DFT results

TASK on r2SCAN geometries predicts that MgZnO2 (Pmc2₁) with 3.12% Hf on the Mg site, 6.6×10²⁰ Hf atoms/cm³ (ordered alloy, neutral dopants in a periodic supercell, undoped r2SCAN lattice parameters, without SOC) (remark: not checked against measurements) has a VBM shift upon doping, with host-core alignment of -0.011 eV, an unfolded spectral weight of the valence band maximum of 91 %, a percentage contribution of hafnium to the valence band maximum (VBM) of 0.0 %, a change in CBM energy due to doping, with the host atom cores as reference of -0.168 eV, a spectral weight retained by the conduction band edge of 98 % and a proportion of the CBM wavefunction residing on Hf of 1.4 %.

LAK on r2SCAN geometries gives the F-43m AlSb host with silicon incorporated at 1.56% of the antimony lattice positions (2.7×10²⁰ cm⁻³) (non-SOC calculation, ordered array of charge-neutral dopants, undoped r2SCAN+rVV10 cell parameters) (remark: not checked against measurements) a VBM shift upon doping, with host-core alignment of 0.039 eV, an unfolded spectral weight of the valence band maximum of 99 %, a percentage contribution of silicon to the valence band maximum (VBM) of 1.3 %, a change in CBM energy due to doping, with the host atom cores as reference of 0.022 eV, a spectral weight retained by the conduction band edge of 100 % and a proportion of the CBM wavefunction residing on Si of 0.3 %.

DFT (r2SCAN) predicts that GaAlAs2 (P-4m2) with Si on 6.25% of the As sites (1.4×10²¹ cm⁻³) (ordered alloy, periodic array of neutral dopants, at the undoped r2SCAN lattice, no spin-orbit coupling) (remark: not checked against measurements) has a VBM shift upon doping, with host-core alignment of 0.206 eV, an unfolded spectral weight of the valence band maximum of 92 %, a percentage contribution of silicon to the valence band maximum (VBM) of 8.5 %, a change in CBM energy due to doping, with the host atom cores as reference of 0.117 eV, a spectral weight retained by the conduction band edge of 98 % and a proportion of the CBM wavefunction residing on Si of 1.8 %.

DFT (r2SCAN) predicts that As-substituted diamond (Fd-3m, As/(As+C) = 0.781%, As content 1.4×10²¹ cm⁻³) (neutral dopants on a regular lattice, r2SCAN cell of the dopant-free crystal, SOC off) (remark: not checked against measurements) has a VBM shift upon doping, with host-core alignment of -0.007 eV, an unfolded spectral weight of the valence band maximum of 99 %, a percentage contribution of arsenic to the valence band maximum (VBM) of 1.1 %, a change in CBM energy due to doping, with the host atom cores as reference of -0.135 eV, a spectral weight retained by the conduction band edge of 97 % and a proportion of the CBM wavefunction residing on As of 5.9 %.

HSE06 on r2SCAN+rVV10 geometries predicts that 2H-MoTe2:Ta (P63/mmc, [Ta] = 5.4×10²⁰ cm⁻³, 4.17% of Mo sites) (neutral dopants periodically arranged in the layered bulk, cell fixed to the undoped r2SCAN+rVV10 one, spin-orbit interaction omitted) (remark: not checked against measurements) has a VBM shift upon doping, with host-core alignment of 0.064 eV, an unfolded spectral weight of the valence band maximum of 97 %, a percentage contribution of tantalum to the valence band maximum (VBM) of 2.4 %, a change in CBM energy due to doping, with the host atom cores as reference of 0.026 eV, a spectral weight retained by the conduction band edge of 97 % and a proportion of the CBM wavefunction residing on Ta of 0.7 %.

LAK on r2SCAN geometries predicts that the F-43m GaSb host with nitrogen incorporated at 3.12% of the antimony lattice positions (5.5×10²⁰ cm⁻³) (non-SOC calculation, ordered array of charge-neutral dopants, undoped r2SCAN+rVV10 cell parameters) (remark: not checked against measurements; the doped cell is a semimetal) has a VBM shift upon doping, with host-core alignment of -0.049 eV, an unfolded spectral weight of the valence band maximum of 91 % and a percentage contribution of nitrogen to the valence band maximum (VBM) of 1.1 %.

HSE06 on r2SCAN geometries predicts that BAs (F-43m) with C on 1.56% of the As sites (5.7×10²⁰ cm⁻³) (periodic array of neutral dopants, at the undoped r2SCAN lattice, no spin-orbit coupling) (remark: not checked against measurements) has a VBM shift upon doping, with host-core alignment of 0.068 eV, an unfolded spectral weight of the valence band maximum of 98 %, a percentage contribution of carbon to the valence band maximum (VBM) of 1.0 %, a change in CBM energy due to doping, with the host atom cores as reference of 0.039 eV, a spectral weight retained by the conduction band edge of 99 % and a proportion of the CBM wavefunction residing on C of 0.1 %.

TASK on r2SCAN+rVV10 geometries predicts that 2H-MoS2:Sb (P63/mmc, [Sb] = 7.7×10²⁰ cm⁻³, 2.08% of S sites) (neutral dopants periodically arranged in the layered bulk, cell fixed to the undoped r2SCAN+rVV10 one, spin-orbit interaction omitted) (remark: not checked against measurements) has a VBM shift upon doping, with host-core alignment of 0.087 eV, an unfolded spectral weight of the valence band maximum of 96 %, a percentage contribution of antimony to the valence band maximum (VBM) of 2.5 %, a change in CBM energy due to doping, with the host atom cores as reference of -0.005 eV, a spectral weight retained by the conduction band edge of 94 % and a proportion of the CBM wavefunction residing on Sb of 0.5 %.

DFT (r2SCAN) predicts that cubic SiC (3C, F-43m) doped with 7.6×10²⁰ cm⁻³ B (1.56% of the Si sites) (neutral dopants on a regular lattice, r2SCAN cell of the dopant-free crystal, SOC off) (remark: not checked against measurements) has a VBM shift upon doping, with host-core alignment of 0.098 eV, an unfolded spectral weight of the valence band maximum of 94 %, a percentage contribution of boron to the valence band maximum (VBM) of 1.2 %, a change in CBM energy due to doping, with the host atom cores as reference of 0.065 eV, a spectral weight retained by the conduction band edge of 100 % and a proportion of the CBM wavefunction residing on B of 0.2 %.

LAK on r2SCAN geometries gives anatase TiO2 (I41/amd) with Ta on 3.12% of the Ti sites (9.1×10²⁰ cm⁻³) (periodic array of neutral dopants, at the undoped r2SCAN lattice, no spin-orbit coupling) (remark: not checked against measurements) a VBM shift upon doping, with host-core alignment of -0.052 eV, an unfolded spectral weight of the valence band maximum of 99 %, a percentage contribution of tantalum to the valence band maximum (VBM) of 0.1 %, a change in CBM energy due to doping, with the host atom cores as reference of 0.016 eV, a spectral weight retained by the conduction band edge of 99 % and a proportion of the CBM wavefunction residing on Ta of 1.3 %.

TASK on r2SCAN geometries predicts that ZnTe (F-43m) with a substitutional antimony concentration of 1.1×10²¹ cm⁻³ (6.25% of the tellurium sublattice) (non-SOC calculation, ordered array of charge-neutral dopants, undoped r2SCAN+rVV10 cell parameters) (remark: not checked against measurements) has a VBM shift upon doping, with host-core alignment of 0.269 eV, an unfolded spectral weight of the valence band maximum of 86 %, a percentage contribution of antimony to the valence band maximum (VBM) of 16 %, a change in CBM energy due to doping, with the host atom cores as reference of 0.138 eV, a spectral weight retained by the conduction band edge of 98 % and a proportion of the CBM wavefunction residing on Sb of 2.6 %.

r2SCAN on r2SCAN+rVV10 geometries predicts that 2H-MoSe2 (P63/mmc) with Sb on 1% of the Se sites (3.2×10²⁰ cm⁻³) (bulk layered crystal, periodic array of neutral dopants, at the undoped r2SCAN+rVV10 lattice, no spin-orbit coupling) (remark: not checked against measurements) has a VBM shift upon doping, with host-core alignment of 0.035 eV, an unfolded spectral weight of the valence band maximum of 97 %, a percentage contribution of antimony to the valence band maximum (VBM) of 1.9 %, a change in CBM energy due to doping, with the host atom cores as reference of 0.009 eV, a spectral weight retained by the conduction band edge of 99 % and a proportion of the CBM wavefunction residing on Sb of 0.2 %.

TASK on r2SCAN geometries predicts that hexagonal AlN (P63mc) with B substituting for 2.78% of the Al atoms (1.3×10²¹ cm⁻³) (neutral dopants on a regular lattice, r2SCAN cell of the dopant-free crystal, SOC off) (remark: not checked against measurements) has a VBM shift upon doping, with host-core alignment of 0.077 eV, an unfolded spectral weight of the valence band maximum of 98 %, a percentage contribution of boron to the valence band maximum (VBM) of 0.3 %, a change in CBM energy due to doping, with the host atom cores as reference of -0.079 eV, a spectral weight retained by the conduction band edge of 92 % and a proportion of the CBM wavefunction residing on B of 2.9 %.

TASK on r2SCAN geometries gives cubic SiC (3C, F-43m) doped with 7.6×10²⁰ cm⁻³ S (1.56% of the Si sites) (periodic dopant array, charge state q = 0, cell fixed to the undoped r2SCAN lattice, local symmetry -43m, no SOC) (remark: not checked against measurements; another form is close in energy, and other methods may prefer it) a VBM shift upon doping, with host-core alignment of -0.034 eV, an unfolded spectral weight of the valence band maximum of 97 %, a percentage contribution of sulfur to the valence band maximum (VBM) of 0.2 %, a change in CBM energy due to doping, with the host atom cores as reference of -0.137 eV, a spectral weight retained by the conduction band edge of 96 % and a proportion of the CBM wavefunction residing on S of 5.9 %.

HSE06 on r2SCAN geometries predicts that InGaZnO4 (R3m) with As on 11.1% of the Ga sites (1.4×10²¹ cm⁻³) (crystal with Ga and Zn in separate layers, periodic array of neutral dopants, at the undoped r2SCAN lattice, site symmetry m, no spin-orbit coupling) (remark: not checked against measurements; another form is close in energy, and other methods may prefer it) has a VBM shift upon doping, with host-core alignment of -0.010 eV, an unfolded spectral weight of the valence band maximum of 99 % and a percentage contribution of arsenic to the valence band maximum (VBM) of 0.1 %.

HSE06 on r2SCAN geometries predicts that the F-43m GaP host with silicon incorporated at 3.12% of the phosphorus lattice positions (7.7×10²⁰ cm⁻³) (neutral dopants on a regular lattice, r2SCAN cell of the dopant-free crystal, SOC off) (remark: not checked against measurements) has a VBM shift upon doping, with host-core alignment of 0.191 eV, an unfolded spectral weight of the valence band maximum of 90 %, a percentage contribution of silicon to the valence band maximum (VBM) of 5.8 %, a change in CBM energy due to doping, with the host atom cores as reference of 0.038 eV, a spectral weight retained by the conduction band edge of 99 % and a proportion of the CBM wavefunction residing on Si of 0.6 %.

TASK on r2SCAN geometries predicts that GaAlAs2 in the P-4m2 structure with 6.25% substitution of Al by Mg (6.8×10²⁰ cm⁻³) (ordered alloy, neutral dopants in a periodic supercell, undoped r2SCAN lattice parameters, without SOC) (remark: not checked against measurements) has a VBM shift upon doping, with host-core alignment of 0.071 eV, an unfolded spectral weight of the valence band maximum of 97 %, a percentage contribution of magnesium to the valence band maximum (VBM) of 0.5 %, a change in CBM energy due to doping, with the host atom cores as reference of 0.044 eV, a spectral weight retained by the conduction band edge of 98 % and a proportion of the CBM wavefunction residing on Mg of 0.1 %.

LAK on r2SCAN geometries predicts that GaAs (F-43m) with a substitutional hafnium concentration of 1.4×10²¹ cm⁻³ (6.25% of the gallium sublattice) (neutral dopants on a regular lattice, r2SCAN cell of the dopant-free crystal, SOC off) (remark: not checked against measurements) has a VBM shift upon doping, with host-core alignment of -0.209 eV, an unfolded spectral weight of the valence band maximum of 90 %, a percentage contribution of hafnium to the valence band maximum (VBM) of 5.5 %, a minority-minus-majority spin splitting of the valence band maximum (VBM) of 0.015 eV, a change in CBM energy due to doping, with the host atom cores as reference of 0.109 eV and a spectral weight retained by the conduction band edge of 89 %.

LAK on r2SCAN geometries gives α-Ga2O3 (R-3c) with Ge at 3.12% of the Ga positions and a dopant density of 1.3 × 10²¹ /cm³ (neutral dopants on a regular lattice, r2SCAN cell of the dopant-free crystal, SOC off) (remark: not checked against measurements) a VBM shift upon doping, with host-core alignment of -0.040 eV, an unfolded spectral weight of the valence band maximum of 98 %, a percentage contribution of germanium to the valence band maximum (VBM) of 0.0 %, a change in CBM energy due to doping, with the host atom cores as reference of -0.139 eV, a spectral weight retained by the conduction band edge of 98 % and a proportion of the CBM wavefunction residing on Ge of 3.7 %.

LAK on r2SCAN geometries predicts that GaAlAs2:Se (P-4m2, 6.25% of As sites, [Se] = 1.4×10²¹ cm⁻³) (ordered alloy, neutral dopants in a periodic supercell, undoped r2SCAN lattice parameters, without SOC) (remark: not checked against measurements) has a VBM shift upon doping, with host-core alignment of -0.127 eV, an unfolded spectral weight of the valence band maximum of 97 %, a percentage contribution of selenium to the valence band maximum (VBM) of 2.8 %, a change in CBM energy due to doping, with the host atom cores as reference of -0.118 eV, a spectral weight retained by the conduction band edge of 98 % and a proportion of the CBM wavefunction residing on Se of 3.0 %.

HSE06 on r2SCAN geometries gives 4H-SiC (P63mc) with Cd on 6.25% of the C sites (3.0×10²¹ cm⁻³) (periodic array of neutral dopants, site beside 4 Si (hexagonal), at the undoped r2SCAN lattice, site symmetry 3m, no spin-orbit coupling) (remark: not checked against measurements; the structure may be peculiar to so small a cell; another form is close in energy, and other methods may prefer it) a VBM shift upon doping, with host-core alignment of -0.274 eV, an unfolded spectral weight of the valence band maximum of 72 % and a percentage contribution of cadmium to the valence band maximum (VBM) of 0.3 %.

TASK on r2SCAN geometries gives anatase TiO2 (I41/amd) doped with Cl on 1.56% of the O sites (9.1×10²⁰ cm⁻³) (periodic array of neutral dopants, undoped r2SCAN lattice, site symmetry m, no SOC) (remark: not checked against measurements; another form is close in energy, and other methods may prefer it) a VBM shift upon doping, with host-core alignment of -0.050 eV, an unfolded spectral weight of the valence band maximum of 90 %, a percentage contribution of chlorine to the valence band maximum (VBM) of 1.1 %, a change in CBM energy due to doping, with the host atom cores as reference of 0.066 eV, a spectral weight retained by the conduction band edge of 94 % and a proportion of the CBM wavefunction residing on Cl of 0.1 %.

DFT (r2SCAN) predicts that BP (F-43m) with a substitutional germanium concentration of 2.7×10²¹ cm⁻³ (6.25% of the phosphorus sublattice) (neutral dopants on a regular lattice, r2SCAN cell of the dopant-free crystal, SOC off) (remark: not checked against measurements) has a VBM shift upon doping, with host-core alignment of 0.310 eV, an unfolded spectral weight of the valence band maximum of 90 %, a percentage contribution of germanium to the valence band maximum (VBM) of 8.1 %, a change in CBM energy due to doping, with the host atom cores as reference of 0.150 eV, a spectral weight retained by the conduction band edge of 98 % and a proportion of the CBM wavefunction residing on Ge of 2.5 %.

DFT (r2SCAN) predicts that the F-43m InSb host with magnesium incorporated at 6.25% of the indium lattice positions (9.0×10²⁰ cm⁻³) (non-SOC calculation, ordered array of charge-neutral dopants, undoped r2SCAN+rVV10 cell parameters) (remark: not checked against measurements) has a VBM shift upon doping, with host-core alignment of 0.046 eV, an unfolded spectral weight of the valence band maximum of 99 %, a percentage contribution of magnesium to the valence band maximum (VBM) of 0.4 %, a change in CBM energy due to doping, with the host atom cores as reference of 0.194 eV, a spectral weight retained by the conduction band edge of 95 % and a proportion of the CBM wavefunction residing on Mg of 0.8 %.